Within r2SCAN+D4, WTeS (space group R3m, No. 160) is found to have a net moment of 0.00 μB/atom.